Within r2SCAN ΔSCF, a Zn atom (with a share of the trapped electrons; neighbours O at 1.91 and 1.98 Å; nearest metal Zn at 2.46 Å; 1.92 Å from the defect) at an O vacancy holding one H (charge -1; as H on metal; the missing O was bonded to 5 Zn; nearest metals Zn at 1.8 Å, Zn at 1.9 Å, Zn at 2.1 Å, Zn at 2.2 Å and Zn at 2.3 Å) in amorphous In-Zn oxide (In:Zn = 1:2) (remark: not checked against measurements; a learned potential made the glass; it may ionize in a larger cell; metals trap two of the electrons, and in HSE06 such forms are almost never as stable as charge +1; without the cell's charged background, about 0.2 eV higher per unit of positive charge) is found to have a Zn 2p XPS binding energy shift vs. the mean over Zn atoms in the defect-free film of -0.22 eV.
Within HSE06 ΔSCF on r2SCAN geometries, the nearest metal to an H on metal at an O vacancy holding two H (charge +2) in amorphous mixed oxide of indium, gallium and zinc in the atomic proportions 1:1:2 (remark: not checked against measurements; a learned potential made the glass; without the cell's charged background, about 0.2 eV higher per unit of positive charge; some sites include a lasting rearrangement of the glass) is found to have a mean Zn 2p core-level binding-energy shift over 6 Zn sites (relative to the Zn mean in the defect-free film) of 0.43 eV, a minimum Zn 2p core-level shift (CLS) across 6 Zn sites, referenced to the mean Zn binding energy in the defect-free film of 0.02 eV and a highest zinc 2p binding-energy shift among the 6 sites occupied by zinc, with that element's mean in the defect-free film taken as zero of 0.63 eV.
A Zn atom (with a share of the trapped electrons; neighbours O at 1.94, 2.02 and 2.20 Å; nearest metal Ga at 2.60 Å; 1.49 Å from the defect) at an O vacancy (charge 0; the missing O was bonded to 1 Ga and 3 Zn; nearest metals Zn at 1.5 Å, Ga at 1.7 Å, Zn at 2.2 Å, Zn at 2.2 Å and Zn at 3.3 Å) in amorphous oxide of Ga and Zn in the atomic ratio 1:2 was studied in r2SCAN ΔSCF (remark: not checked against measurements; a learned potential made the glass), where its Zn 2p XPS binding energy shift vs. the mean over Zn atoms in the defect-free film equals -0.08 eV.
A Zn atom (bonded to 4 O at 1.92 to 2.07 Å; 2.4 Å from the defect's centre; 6.1 Å into the amorphous InGaZnO4 from the other interface) at an O vacancy with added H (charge +3; 6.3 Å into the amorphous InGaZnO4 from the interface) in a stack of SiO2 on InGaZnO4 (both amorphous) was studied in r2SCAN ΔSCF on HSE06 geometries (remark: atoms' shifts narrowly missed their lab check; one small model of the interface; includes a wider rearrangement of the stack; an unsure alignment; atoms move off their sites; the passivant doesn't stay bonded at the defect), where its Zn 2p chemical shift relative to the same atom in the absence of the defect equals 1.07 eV.
Within r2SCAN ΔSCF, a Zn atom (with a share of the trapped electrons; neighbours O at 2.02, 2.04 and 2.08 Å; nearest metal Ga at 2.56 Å; 1.73 Å from the defect) at an O vacancy (charge 0; the missing O was bonded to 1 Ga and 2 Zn; nearest metals Ga at 1.5 Å, Zn at 1.7 Å, Zn at 2.2 Å, Zn at 3.1 Å and Zn at 3.2 Å) in amorphous In-Ga-Zn oxide (In:Ga:Zn = 1:1:4) (remark: not checked against measurements; a learned potential made the glass) is found to have a Zn 2p XPS binding energy shift vs. the mean over Zn atoms in the defect-free film of 0.15 eV.
A Zn atom (with a share of the trapped electrons; neighbours O at 2.00, 2.02 and 2.03 Å; nearest metal Ga at 2.46 Å; 1.57 Å from the defect) at an O vacancy (charge 0; the missing O was bonded to 1 In, 1 Ga and 1 Zn; nearest metals Ga at 1.4 Å, Zn at 1.6 Å, In at 2.1 Å, Zn at 3.3 Å and Zn at 3.4 Å) in amorphous mixed oxide of indium, gallium and zinc in the atomic proportions 5:1:3 was studied in HSE06 ΔSCF on r2SCAN geometries (remark: not checked against measurements; a learned potential made the glass), where its Zn 2p XPS binding energy shift vs. the mean over Zn atoms in the defect-free film equals -0.04 eV.
A Zn atom (with a share of the trapped electrons; neighbours O at 1.95, 1.95 and 2.25 Å; nearest metal Zn at 2.35 Å; 2.14 Å from the defect) at an O vacancy holding one H (charge -1; as H on metal; the missing O was bonded to 1 In and 3 Zn; nearest metals Zn at 1.9 Å, Zn at 2.0 Å, Zn at 2.1 Å, In at 2.6 Å and Zn at 3.1 Å) in amorphous oxide of In and Zn in the atomic ratio 1:5 was studied in HSE06 ΔSCF on r2SCAN geometries (remark: not checked against measurements; a learned potential made the glass; metals trap two of the electrons, and in HSE06 such forms are almost never as stable as charge +1; without the cell's charged background, about 0.2 eV higher per unit of positive charge), where its Zn 2p XPS binding energy shift vs. the mean over Zn atoms in the defect-free film equals 0.23 eV.
A Zn atom (with a share of the trapped electrons; neighbours O at 1.99, 2.00 and 2.12 Å; nearest metal Ga at 2.43 Å; 2.71 Å from the defect) at interstitial H (charge -1; as a hydroxyl; nearest metals Zn at 2.4 Å, Zn at 2.6 Å, Zn at 2.7 Å, Zn at 2.7 Å and Zn at 2.7 Å) in amorphous Ga-Zn oxide (Ga:Zn = 1:5) was studied in HSE06 ΔSCF on r2SCAN geometries (remark: not checked against measurements; a learned potential made the glass; metals trap two of the electrons, and in HSE06 such forms are almost never as stable as charge +1; includes a lasting rearrangement of the glass; without the cell's charged background, about 0.2 eV higher per unit of positive charge), where its Zn 2p XPS binding energy shift vs. the mean over Zn atoms in the defect-free film equals -0.11 eV.